Calculated properties

With PET-MAD-S 1.6 (machine-learned potential), we obtain for WInO₄ (Cmmm) (under biaxial strain of +3% in the (001) plane) (remark: without LO-TO splitting) a top zone-centre optical mode of 805 1/cm.
Calculations on AgCuSn (Amm2) with DFT-r2SCAN yield a density of states within about 0.2 eV of the Fermi energy of 0.311 states/eV per atom, a mean magnitude of the group velocity on the Fermi surface of 10.24 10⁵ m/s, an intraband plasma frequency ω_p (isotropic average) of 7.652 eV and a direction-averaged resistivity scaling figure of merit (ρ_0λ) of 10.03 10⁻¹⁶ Ω m².
Calculations on MgCu₂GeTe₄ (I4̄2m) with DFT-r2SCAN yield a V/N of 28.4 Å³/atom.
Calculations on SiGe (Pmma) (under biaxial strain of +1.5% in the (010) plane) with GFN1-xTB (tight binding) yield a V/N of 23.6 Å³/atom.
Calculations on ZnAl₆SiN₈ (P4̄2m) with DFT-r2SCAN yield a density of 3.663 g/cc, a mean nearest-neighbour (NN) spacing of 1.833 Å, an a-axis lattice constant of 4.385 Å, a unit-cell edge length c of 8.664 Å and an average nearest-neighbor distance at the 4-coordinate Al site of 1.893 Å.
With HSE03, we obtain for LiSrN (P4₂/mmc) a computed band-gap energy of 0.98 eV.
Calculations on Ru₅Pt (P6̄2m) with DFT (LDA) yield a computed band-gap energy of 0.00 eV.
With DFT-r2SCAN, we obtain for MnScAlS₂Se₂ (P1) (remark: doubtful) a hole effective mass (harmonic mean over directions) of 1.845 m_e.
With PBEsol+D3(BJ), we obtain for BeZnS₂ (I4̄2d) a computed minimum direct band gap of 3.007 eV.
With DFT-PBEsol, we obtain for AuCrO₂ (P6₃/mmc) (remark: not the ground state; without LO-TO splitting) a top zone-centre optical mode of 659 1/cm.
Calculations on CsBe₄P₃ (P4/mmm) with DFT (LDA) yield a V/N of 15.9 Å³/atom.
With r²SCAN+D3(BJ), we obtain for Zn₂Cd₃Te₅ (I4̄m2) an enthalpy of formation of -0.51 eV atom⁻¹.
With MS2, we obtain for RbIn₂TlSe₄ (P6̄m2) an enthalpy of formation of -0.70 eV atom⁻¹.
Calculations on Mg2TeS (P-4m2) with DFT-PBEsol yield an ω_max(Γ) of the simulation cell of 314.9 1/cm and a MgTe–MgS mixing energy (F4̄3m endmembers as reference) of 46.83 meV per atom.
With DFT-PBEsol, we obtain for Ba2SrCaCu (P4/mmm) an in-plane ρ_0 × λ (⊥ c) of 35.28 10⁻¹⁶ Ω m², a ρλ product along [001] of 27.93 10⁻¹⁶ Ω m², a ν (Hill average) of 0.268, a speed of sound (longitudinal, polycrystalline) of 2.880 km/s, a transverse sound velocity v_t of the polycrystalline aggregate of 1.622 km/s and a θ_D^el of 151.0 K.
With TASK, we obtain for SnSi₇ (Amm2) (lattice parameters set to GeSi₇ values) a computed band-gap energy of 0.39 eV.
With DFT-r2SCAN, we obtain for Al₂Se₅ (I4/m) an elastic stiffness coefficient c13 of 14.65 GPa, an elastic stiffness coefficient c33 of 97.80 GPa, an elastic stiffness coefficient c44 of 21.80 GPa, a ν (Hill average) of 0.129, a speed of sound (longitudinal, polycrystalline) of 3.664 km/s and a transverse sound velocity v_t of the polycrystalline aggregate of 2.392 km/s.
With DFT-r2SCAN, we obtain for LaLiZn₂Al (Imm2) an enthalpy of formation of -0.26 eV atom⁻¹.
With rigid-ion Morse (force field), we obtain for rhombohedral alite (C3S) a lowest optical phonon frequency at Γ (imaginary shown as negative) of 45.64 1/cm.
With rVV10, we obtain for TiF (R-3m) (at 1.5 GPa) a lowest optical phonon frequency at Γ (imaginary shown as negative) of 138.2 1/cm.
Calculations on LaRh₃Al₂ (P6/mmm) with GAM yield a density of states within about 0.2 eV of the Fermi energy of 0.611 states/eV per atom.
Calculations on Y₂Co₂Te (P6̄m2) with DFT-r2SCAN yield a magnetic moment of 0.49 μ_B/atom.
With LDA (VWN), we obtain for zinc telluride a computed minimum direct band gap of 0.993 eV. In the lab, ZnTe (F-43m) shows a band gap of 2.26 eV (298 K).
With DFT (LDA), we obtain for GeBiTe₃ (R3̄) (+4.5% axial strain in the [11̄00] direction) a lowest optical phonon frequency at Γ (imaginary shown as negative) of 33.56 1/cm.
Calculations on AgScSnO₄ (I4̄) with DFT-PBEsol yield an effective mass of electrons of 0.54 m_e.
With DFT-PBEsol, we obtain for NbRuSi (I4mm) a direction-averaged resistivity scaling figure of merit (ρ_0λ) of 11.00 10⁻¹⁶ Ω m², an in-plane ρ_0 × λ (⊥ c) of 10.09 10⁻¹⁶ Ω m², a ρλ product along [001] of 13.43 10⁻¹⁶ Ω m², a ν (Hill average) of 0.303, a speed of sound (longitudinal, polycrystalline) of 6.601 km/s and a transverse sound velocity v_t of the polycrystalline aggregate of 3.509 km/s.
With SG4, we obtain for CdSb₂ (I4₁22) an elastic stiffness coefficient c33 of 65.61 GPa, an elastic stiffness coefficient c44 of 22.97 GPa and a ν (Hill average) of 0.346.
Calculations on Cd₃Zn₃S₂Te₄ (P3m1) (sheared by +3.38% between the [11̄00] and [0001] axes) with GW (G₀W₀@r²SCAN) yield a computed band-gap energy of 1.01 eV.
Calculations on Ba₄Nb₂O₉ (P6₃/m) with DFT-PBEsol yield a total (electronic + ionic) dielectric constant of 18.9.
Calculations on anti-ThCr2Si2-type La₂BiO₂ (sheared by +2.25% between the [001] and [100] axes) with DFT-PBEsol (remark: without LO-TO splitting) yield a top zone-centre optical mode of 435 1/cm.
Calculations on WMoSn (I4/mmm) with DFT-PBEsol yield an enthalpy of formation of 0.00 eV atom⁻¹.
Calculations on Ga₄P₂AsSb (P3m1) with M06-2X yield a computed minimum direct band gap of 2.770 eV.